Computed values

1. Y2Pt3PdGa2 (P3m1), neutral Ga-on-Pd antisite, 32-atom cell, from the pure elements: HSE06 (remark: doubtful: it includes the strain energy of another functional's geometry) defect formation enthalpy ΔH_f 0.56 eV
2. MnFeSi2 (P4/mmm), neutral silicon-on-iron antisite, 32-atom cell, chemical potentials of the pure elements: LDA (remark: doubtful: it includes the strain energy of another functional's geometry) defect formation enthalpy ΔH_f 2.80 eV
3. Ba2Se3S (P1), neutral selenium vacancy (site 3 of 3), 36-atom cell, chemical potentials of the pure elements: PBEsol defect formation enthalpy ΔH_f 0.73 eV
4. La8GeTe4S3 (R-3m), neutral sulfur vacancy, 32-atom cell, chemical potentials of the pure elements: PBEsol defect formation enthalpy ΔH_f 5.21 eV
5. Nb2Cr3Co (R-3m), neutral chromium-on-cobalt antisite, 24-atom cell, chemical potentials of the pure elements: PET-OMat-S (machine-learned potential) defect formation enthalpy ΔH_f 0.18 eV
6. beta-TcCl3, neutral chlorine self-interstitial, 32-atom supercell, Cl-rich conditions: rev-vdW-DF2 (remark: doubtful: it includes the strain energy of another functional's geometry) defect formation enthalpy ΔH_f 1.46 eV
7. BaCuGa3 (I4mm), neutral H interstitial, 25-atom cell, from the pure elements: LDA (remark: doubtful: it includes the strain energy of another functional's geometry) defect formation enthalpy ΔH_f -0.55 eV
8. CuCoNiS4 (Imma), neutral Co-on-Ni antisite, 28-atom cell, from the pure elements: OFR2 (remark: doubtful: it includes the strain energy of another functional's geometry) defect formation enthalpy ΔH_f -0.38 eV
9. Ta2NbWS8 (Pmm2), neutral W-on-Ta antisite (site 2 of 2), 24-atom cell, from the pure elements: optB88-vdW (remark: doubtful: it includes the strain energy of another functional's geometry) defect formation enthalpy ΔH_f 0.72 eV
10. Hf2Mn3Fe (R-3m), neutral hafnium-on-iron antisite, 24-atom cell, chemical potentials of the pure elements: r2SCAN defect formation enthalpy ΔH_f 1.38 eV
11. Mo6PtAl (P-4m2), neutral platinum vacancy, 32-atom cell, chemical potentials of the pure elements: SevenNet-0 (machine-learned potential) defect formation enthalpy ΔH_f 2.89 eV
12. Ta3WS7Se (Cm), neutral sulfur self-interstitial, 36-atom cell, chemical potentials of the pure elements: HSE06 (remark: doubtful: it includes the strain energy of another functional's geometry) defect formation enthalpy ΔH_f 2.02 eV